DFT results

| Formula | System | Method | Remark | Result |
|---|---|---|---|---|
| the gas-phase abstraction SiH3N(CH3)2 + CF3 → SiH3N(CH2)(CH3) + CHF3 | - | ωB97X-D3(BJ) | - | C–H bond distance (reacting bond, first reactant) 1.11 Å; C-H Mayer BO (reacting bond, reactant 1) 0.96; first-reactant Hirshfeld net charge on the reacting C -0.06 e |
| Rh(Me-amd)(CO)₂ + O → Rh(CH₃NC(CH₂)NCH₃)(CO)₂ + OH in the gas phase | Me-amd: N,N'-dimethylacetamidinate | ωB97X-D3(BJ) | - | C–H bond distance (reacting bond, first reactant) 1.10 Å; C-H Mayer BO (reacting bond, reactant 1) 0.94; Hirshfeld charge of Rh in the first reactant 0.22 e; first-reactant Hirshfeld net charge on the reacting C -0.10 e |
| gas-phase abstraction by Br from Al(CH₃CH(CH₃)O)(CH₃)₂, giving Al(CH₃CH(CH₂)O)(CH₃)₂ + HBr | - | ωB97X-D3(BJ) | - | C–H bond distance (reacting bond, first reactant) 1.10 Å; C-H Mayer BO (reacting bond, reactant 1) 0.97; Hirshfeld charge of Al in the first reactant 0.61 e; first-reactant Hirshfeld net charge on the reacting C -0.12 e |
| product complex of the gas-phase abstraction Ni(tmeda)Cl2 + Cl → Ni(CH3N(CH2)CH2CH2N(CH3)CH3)Cl2 + HCl | doublet; tmeda: tetramethylethylenediamine | ωB97X-D3(BJ) | spin-contaminated | C-H internuclear distance for the bond broken in going from reactants to products 3.29 Å; Mayer bond order of the reaction's scissile C–H bond 0.00; r_Cl–H (bond formed during the reaction) 1.32 Å; Mayer bond order of the new Cl–H bond made by the reaction 0.87 |
| the reactant complex of the gas-phase abstraction Ir(cod)Cp + CH3 → Ir(cyclo[CH2CH2CHCHCH2CHCHCH])Cp + CH4 | doublet; cod: 1,5-cyclooctadiene | ωB97X-D3(BJ) | - | C-H internuclear distance for the bond broken in going from reactants to products 1.10 Å; Mayer bond order of the reaction's scissile C–H bond 0.94; r_C–H (bond formed during the reaction) 3.05 Å; Mayer bond order of the new C–H bond made by the reaction 0.00 |
| W(CH₃)₆ + NH₂ → W(CH₂)(CH₃)₅ + NH₃ (abstraction, gas phase) | - | ωB97X-D3(BJ) | - | C–H bond distance (reacting bond, first reactant) 1.10 Å; C-H Mayer BO (reacting bond, reactant 1) 0.94; Hirshfeld charge of W in the first reactant 0.64 e; first-reactant Hirshfeld net charge on the reacting C -0.24 e |
| gas-phase abstraction Ru(C2H5)Cp(CO)2 + F → Ru(C2H4)Cp(CO)2 + HF | - | ωB97X-D3(BJ) | - | C–H bond distance (reacting bond, first reactant) 1.10 Å; C-H Mayer BO (reacting bond, reactant 1) 0.97; Hirshfeld charge of Ru in the first reactant 0.33 e; first-reactant Hirshfeld net charge on the reacting C -0.14 e |
| transition state of the gas-phase abstraction Ru(cymene)(tmm) + CH3 → Ru(cyclo[C(CH(CH3)2)CHCHC(CH2)CHCH])(tmm) + CH4 | doublet path; cymene: p-cymene, tmm: trimethylenemethane | ωB97X-D3(BJ) | - | interatomic distance R(C-H) of the cleaving bond 1.31 Å; bond order (Mayer) of the C–H bond undergoing cleavage 0.54; C···H separation in the nascent bond 1.38 Å; Mayer's bond order for the nascent carbon-hydrogen bond 0.51 |